Crystal & Space group & Case & Method & Remark & Result \\
\hline
K2CoF2Br2 & C2/m & - & CHGNet 0.3.0 (machine-learned potential) & - & shear modulus (Hill average) 7.42 GPa; Young's modulus (Hill average) 20.08 GPa; Poisson's ratio (Hill average) 0.353 \\
Zr$_2$TaNb$_3$N$_6$ & #6 & O-for-N substitution (ON) (next to 3 Nb and 3 Zr), sublattice concentration 1/12 & HSE & - & substitution energy -1.26 eV \\
TiMoSi(001) surface & #62 & 16.1 Å thin film & HSE & - & density of states within about 0.2 eV of the Fermi level 0.466 states/eV per atom \\
Fe2Pd8Au & - & (001) film, about 12 Å thick (on the ordered crystal's own axes), with Cu for the outermost Pd & HSE12s & - & net moment 0.79 μB per atom \\
OsRu$_2$Pd$_4$ & #12 & - & GGA-PBEsol & - & density of states within about 0.4 eV of the Fermi level 1.116 states/eV per atom; shear modulus (Hill average) 131.0 GPa; Young's modulus (Hill average) 337.6 GPa; highest zone-centre vibration of the computed cell 241.5 cm⁻¹; energy of mixing from Os3Pd4 and Ru3Pd4 in the C2/m structure -7.760 meV/atom; Poisson's ratio (Hill average) 0.288 \\
Mg$_3$AuZn$_2$(110) surface & #123 & 7.0 Å thin film & r²SCAN & doubtful: the cells may differ in a second way, such as a distortion that only some of them made, so their differences needn't come from the stated change & surface energy 0.83 J/m² \\
Ru$_3$CoAl$_4$(100) surface & #139 & 8.3 Å thin film & GGA-PBEsol & - & work function 4.80 eV \\
Sc3Rh2Al & P4/mmm & (110) surface, 9.1 Å film & r²SCAN & doubtful & density of states within about 0.2 eV of the Fermi level 0.658 states/eV per atom \\